When the Ta-decorated Σ5(001) twist GB in fcc-Rh (GB solute coverage = 1.38 atoms nm⁻²) is calculated with r²SCAN (remark: this method missed its lab check), the segregation energy at the most stable site, relative to the most stable site in bulk Rh (negative = bound) is -0.19 eV.